Calculated properties

Crystal, Space group, Case, Theory, Remark, Result
glassy Ga2O3, -, "O atom (bonded to 3 Ga; 3.05 Å from the defect) at interstitial H (charge -1; as H on metal; nearest metals Ga at 1.5 Å, Ga at 2.6 Å, Ga at 3.4 Å, Ga at 3.4 Å and Ga at 3.5 Å)", LAK on r2SCAN geometries, such values missed their lab check; a learned potential made the glass; usually not the lowest form at this charge, C_Q(¹⁷O) -4.82 MHz
reaction Hf(NH3)Cp2Cl2* → Hf(NH2)Cp2Cl2* + H* on Hf/N-terminated HfN(100), -, -, harmonic transition-state theory on rev-vdW-DF2, "this method missed its lab check on barriers; an adsorbate's ring lies on the surface, and has nearly left its metal; the barrier may be far too high, as the path may not begin at the reactant's lowest pose; only an estimate, as no saddle converged", base-10 logarithm of the per-site reverse rate constant in s⁻¹ at 300 °C and unit coverages -10.7
freestanding (100)-oriented tetragonal Hf0.5Zr0.5O2 (P42/nmc) thin film with a thickness of 8 cation layers, -, "indexed with a 3.6 × 3.6 × 5.2 Å unit cell, Hf and Zr alternating plane by plane, on every face 1 × (3 O substituted by 2 N) per 37 Å² cell", r2SCAN+rVV10, not checked against measurements; it may have no barrier to the lower form; only metastable; the k-mesh can miss a band edge, "χ (from bulk CBM, face with higher E_vac) 1.64 eV; EA (bulk band edge, lower-vacuum-level surface) 1.42 eV"
bulk solid PdCl2, Pnnm, "etch reaction PdCl2(s) + H(Me2amd)(g) → PdCl(Me2amd)(g) + HCl(g) (Me2amd = N,N'-dimethylacetamidinate)", RPBE//r2SCAN+rVV10, only r2SCAN+rVV10 has a lab check's verdict, overall reaction energy per atom removed 1.04 eV
CuAu-type InGaAs2, -, "Tc-for-Ga substitution, In and Ga in alternate (001) planes (the real alloy is mostly random), charge 0, atom: Ga with 4 As at 2.48 to 2.50 Å, 4.1 Å from the defect", HSE06 ΔSCF on r2SCAN geometries, "such values missed their lab check, which had only other elements; one k-point can split like atoms by about 0.3 eV", Ga 2p core-level binding energy shift from the defect-free crystal -0.09 eV
the gas-phase ligand exchange Sc(C2H5)2Cl + Zn(C2H5)2 → Sc(C2H5)3 + Zn(C2H5)Cl, -, -, collision-limit rate theory on r2SCAN-D4//ωB97X-D3(BJ), "not checked against measurements; no saddle was found, and the real rate may be far lower", log10 of an upper bound on the high-pressure-limit rate coefficient in cm³ molecule⁻¹ s⁻¹ at 100 °C -20.5; log10 of an upper bound on the high-pressure-limit rate coefficient in cm³ molecule⁻¹ s⁻¹ at 200 °C -18.1; log10 of an upper bound on the high-pressure-limit rate coefficient in cm³ molecule⁻¹ s⁻¹ at 300 °C -16.5; log10 of an upper bound on the high-pressure-limit rate coefficient in cm³ molecule⁻¹ s⁻¹ at 400 °C -15.3
monoclinic HfO2(001) film on an amorphous SiO2 substrate, -, "O vacancy (charge +2; 3.5 Å into the monoclinic HfO2 from the interface; nearest its centre are O at 0.4 Å, Hf at 2.0 Å and Hf at 2.1 Å) in a stack", PBEsol on HSE06 geometries, atoms' shifts narrowly missed their lab check; one small model of the interface; atoms move off their sites; the defect has rebonded away from its first site, "defect-induced ΔE_B(O 1s) (initial state, one atom 2.6 Å from the defect center, highest of 3 distinct values there) 0.67 eV; defect-induced O 1s BE shift in the initial-state approximation (one atom, 2.7 Å from the defect center) 0.70 eV; defect-induced chemical shift of the oxygen 1s binding energy (initial state, one atom, lower-valued of 2 environments at 2.9 Å from the defect centre) 0.42 eV; defect-induced ΔE_B(O 1s) (initial state, one atom 2.9 Å from the defect center, higher of 2 distinct values there) 0.72 eV; defect-induced chemical shift of the oxygen 1s binding energy (initial state, one atom, lower-valued of 2 environments at 3.0 Å from the defect centre) 0.38 eV; defect-induced ΔE_B(O 1s) (initial state, one atom 3.0 Å from the defect center, higher of 2 distinct values there) 1.23 eV"
"In-Ga-Zn oxide (amorphous, 1:1:4 metal atomic ratio)", -, "Zn atom (neighbours O at 1.84, 1.85 and 1.96 Å; nearest metal Zn at 2.77 Å; 3.69 Å from the defect) at an O vacancy (charge +2; the missing O was bonded to 1 Ga and 3 Zn; nearest metals Ga at 1.8 Å, Zn at 2.0 Å, Zn at 2.3 Å, Zn at 2.5 Å and Ga at 2.9 Å)", HSE06 ΔSCF on r2SCAN geometries, "not checked against measurements; a learned potential made the glass; without the cell's charged background, about 0.2 eV higher per unit of positive charge", "E_B(Zn 2p) − ⟨E_B(Zn 2p, defect-free film)⟩ 0.81 eV"
β-silicon nitride, "P6_3/m, hexagonal", "sulfur substitutional on nitrogen (S_N), N(2c) site on the C_3 axis, defect charge -1", HSE06 (partly with r2SCAN force constants) + T-matrix, not checked against measurements; the defect's scattering is probably a little low; a charged defect's resonance can depend on the cell's size; this method makes the pure crystal's conductivity far too high, "lowest resonant phonon-scattering frequency, sharp or broad, from the scattering phase shifts 5.1 THz"
adsorbate-free Ru(0001), -, "band of the umbrella of CH3 bonded to Ru and Si (2 modes per cell) at the reacting site before the step SiMe3* → SiMe2* + Me* (earlier: SiMe3(NMe2) dissociates at its bond to NMe2), slab model with a cell area of 1.0 nm²", rev-vdW-DF2, such values missed their lab check in r2SCAN+rVV10, harmonic vibrational frequency (intensity-weighted average) 1268 1/cm
AlClI3* → AlI3* + Cl* step on the (101) face of Al/Cu-terminated θ-CuAl2, -, -, r2SCAN+rVV10//rev-vdW-DF2, "the same calculation in rev-vdW-DF2 missed its lab check; the path may rise further; only an estimate, as no saddle converged; further bonds break past the saddle", energy barrier for the surface reaction from the adsorbed initial state 0.18 eV
amorphous In-Ga-Zn oxide (In:Ga:Zn = 1:2:1), -, "O atom (bonded to 3 In and 1 Ga; 2.59 Å from the defect) at an O vacancy with one H 3.9 Å away (charge -1; as H on metal; the missing O was bonded to 1 In, 2 Ga and 1 Zn; the metals nearest to the vacant site are Ga at 1.8 Å, In at 2.0 Å, In at 2.2 Å, Zn at 2.5 Å and In at 3.2 Å)", LAK on r2SCAN geometries, "such values missed their lab check; a learned potential made the glass; the structure isn't a minimum in HSE06; metals trap two of the electrons, and in HSE06 such forms are almost never as stable as charge +1", C_Q(¹⁷O) 1.64 MHz